First-principles data

Task: estimate the r2SCAN+U result for Cu4Te5O12Cl4 [P4/n].
Answer: ΔH$_f$ -1.03 eV atom⁻¹

Q: What does r²SCAN give for Dy3Pt2Ga9 [Immm]?
A: The ΔH$_f$ is -0.77 eV atom⁻¹.

Q: What does r²SCAN give for Ni6ZnSn [P-6m2]?
A: The ΔH$_f$ is -0.10 eV atom⁻¹.

Task: estimate the r²SCAN result for LaNiRhSbP [P4/nmm].
Answer: ΔH$_f$ -1.01 eV atom⁻¹

Q: What does r²SCAN give for Sc$_3$PbC [#221]?
A: The ΔH$_f$ is -0.81 eV atom⁻¹.

Q: What does r2SCAN+rVV10 give for CsNpBr$_6$ [#15]?
A: The ΔH$_f$ is -1.56 eV atom⁻¹.

Q: What does r²SCAN give for PbHgTi$_2$O$_6$ [#15]?
A: The ΔH$_f$ is -2.29 eV atom⁻¹.

Q: What does r²SCAN give for NbRhCuIn [#216]?
A: The ΔH$_f$ is -0.27 eV atom⁻¹.

Task: estimate the r2SCAN+rVV10 result for NaMn$_2$Te$_4$ [#166].
Answer: ΔH$_f$ -0.57 eV atom⁻¹

Task: estimate the r²SCAN result for Li$_2$Ba$_2$TeO$_6$ [#166].
Answer: ΔH$_f$ -2.28 eV atom⁻¹

Task: estimate the r²SCAN result for V$_4$AlSnC$_2$ [#187].
Answer: ΔH$_f$ -0.46 eV atom⁻¹

Q: What does r²SCAN give for Ta2CrMn8Al [Cm]?
A: The ΔH$_f$ is 0.00 eV atom⁻¹.